With r²SCAN, we obtain for the F-43m phase of BAs with S-for-As substitution at 6.25% of the As positions (doping level 2.3×10²¹ cm⁻³) (periodically doped with neutral impurities, r2SCAN cell parameters from before doping, excluding SOC) (remark: not checked against measurements) a number of conduction-band electrons per donor of 1. Calculations on SiHF* → SiH* + F* on Co/Si-terminated CoSi2(110) with optB88-vdW//rev-vdW-DF2 (remark: not checked against measurements) yield a ΔE_rxn (species adsorbed separately) of -0.11 eV. Calculations on an O atom (bonded to 2 In, 1 Ga and 1 Zn; 3.30 Å from the defect) at an O vacancy with one H 3.3 Å away (charge -1; as H on metal; the missing O was bonded to 3 In and 1 Zn; the metals nearest to the vacant site are In at 1.7 Å, In at 2.1 Å, In at 2.5 Å, In at 2.7 Å and Zn at 3.7 Å) in a-InGaZnO (In:Ga:Zn = 3:1:2) with r²SCAN (remark: such values missed their lab check; a learned potential made the glass; it may ionize in a larger cell; metals trap two of the electrons, and in HSE06 such forms are almost never as stable as charge +1) yield a ¹⁷O quadrupole coupling constant (C_Q) of 3.18 MHz and an electric-field-gradient (EFG) asymmetry η of 0.63. Calculations on a C dangling bond (backed by three Si) near the interface of SiO2 on the polar faces of 4H-SiC (0.8 Å into the 4H-SiC from interface 2, the C face, (000-1), of 4H-SiC against SiO2, total charge 0, reaction: C-F → bare C + F in a nearby bond) with RPBE (remark: one path at one site in one model; not checked against measurements) yield a forward energy barrier of 4.37 eV. Calculations on the surface reaction MoOCl4* + SiI3* → MoOCl3* + SiClI3* on an Si-terminated (10-11) slab of hexagonal MoSi2 with optB88-vdW//rev-vdW-DF2 (remark: this method puts whole depositions too far uphill; the surface itself rearranges; an adsorbate has partly split) yield a ΔE_rxn (species adsorbed separately) of 0.39 eV. With r2SCAN+rVV10, we obtain for the band of the rock of CH3 bonded to C (mixed with the twist of CH2 bonded to C and Ir; the highest in wavenumber of 3 such; 2 modes per cell) at the reacting site after the step ZnEt* → Zn* + Et* (earlier: ZnEt2 dissociates at its bond to Et) on bare Ir(111) (1.0 nm² cell) (remark: not checked against measurements; noisy force constants; the product may have lower forms) an integrated IR absorption intensity per cell, polarised along the surface normal of 0.1 km/mol. With r2SCAN+rVV10, we obtain for the reaction Si-N + HCl → Si-Cl + H-N of one molecule with one Si-N bond in Si4O5N2 (amorphous) (local geometry of one site selected for a low transition state: Si–N 1.62 Å, Si–N–Si 142°, 4 N nearest neighbours at the attacked Si, 2 Si at the leaving N) (remark: this method missed its lab check on reaction energies; a learned potential made the glass; the attacked bond doesn't fully break) a ΔrG at 25 °C and gas partial pressures of 1 bar each of -0.33 eV, a ΔrG at 400 °C and gas partial pressures of 1 bar each of 0.27 eV and a ΔrG at 900 °C and gas partial pressures of 1 bar each of 1.06 eV. With r2SCAN on HSE06 geometries, we obtain for the B-Cl pair (B_Si–Cl_C) in 4H-silicon carbide (space group P6_3mc) (4H polytype, C(h) and Si(k) sites, q = -1, S = 1/2, ~C1) a net spin magnetization summed over all B sites of 0.00 electrons, a net spin magnetization summed over all C sites of 0.30 electrons, a net spin magnetization summed over all Cl sites of 0.02 electrons and a net spin magnetization summed over all Si sites of 0.68 electrons. With DD-r2SCAN, we obtain for the Zn-H pair (Zn_Al–H_i) in corundum (aluminum oxide) (total magnetic moment 0 μB for q = 0 and 1 μB for q = -1, metastable configuration at q = -1) (remark: one charge is never the lowest (negative U); other motions may carry the capture; one vibration describes it poorly; the carrier changes its orbital on the way; from an extrapolated curve; such barriers missed their lab check, and real ones can be far lower) a Marcus-theory energy barrier to hole capture, initial charge -1 of 0.49 eV. Calculations on a BaTiO3-based perovskite alloy with 3 La on the Ba sublattice and 3 Al on the Ti sublattice per 8 formula units (one SQS cell, no residual stress, Cm, pseudocubic axes a ≤ b ≤ c, single domain, 0 K, strain held fixed) with LDA (remark: the same calculation in r2SCAN+rVV10 missed its lab check; functionals disagree over twofold along one direction; the cell is polar, so this may be a frozen ferroelectric's response) yield an average total (electronic + ionic) dielectric constant of 110, an εs along a of 52.9, a static dielectric tensor component εbb of 138 and a static εr along c of 138. With HSE, we obtain for V_Si near the Al2O3/Si(001) interface (4.6 Å into the Si from interface 2, the lower (001) face of Si against Al2O3, at a site bonded to 4 Si) (remark: one site in one model; one charge is only metastable; this method missed its lab check; includes rebonding) an E − Ev of Si for the vertical +2 → +1 transition of 0.02 eV, a lattice relaxation energy following the vertical +2 → +1 transition of 0.31 eV and a ΔQ = (Σ mi ΔR_i²)^½ between charge states +2 and +1 of 4.6 amu^½ Å. With HSE06 on r2SCAN+rVV10 geometries, we obtain for HfSSe (Se/Hf/S, bottom to top) atop monolayer ZrS2, AbC AcB stacking (anion positions in capital letters, lowest plane first, strained to remove the lattice mismatch) (remark: not checked against measurements) a computed VBM–CBM gap of 1.32 eV. With r2SCAN+rVV10, we obtain for the etch step (*C)2(*CH)CH + H(g) → (*C)(*CH)CH2 + *C• (H• breaking the C-C back bond) on diamond(100)-(2×1):H, one H on each dimer atom (1.01 nm² surface cell) a net Bader charge on the reacting H atom at the saddle point of -0.06 e. Calculations on Al(N(CH3)3) adsorbate on RuAl(110) with mixed Al/Ru termination with rev-vdW-DF2 yield a total net Bader charge summed over the adsorbate atoms of 1.41 e, a ΔΦ upon adsorption (1 adsorbate per 1.01 nm²) of -2.05 eV and a top harmonic vibrational frequency of the adsorbed species of 3036 cm-1. Calculations on CH3CH(CH3)OH* → CH3C(CH3)OH* + H* on Rh(111) at an hfac precoverage of 1.3 nm⁻² (1.57 nm² cell, hfac: hexafluoroacetylacetonate) with rev-vdW-DF2 (remark: this method missed its lab check on clean surfaces' barriers; any barrier to entering the layer is left out) yield an apparent activation barrier, referenced to the gas-phase reactant of -0.33 eV. Calculations on the band of the antisymmetric C-H stretch of CH3 bonded to Si (6 modes per cell) at the reacting site after the step SiMe3(NMe2) → SiMe3* + NMe2* on bare Au(111) (1.2 nm² cell) with GGA-PBEsol (remark: not checked against measurements; the real surface's full reconstruction is left out; the product may have lower forms) yield an integrated IR absorption intensity per cell, polarised along the surface normal of 9.4 km/mol.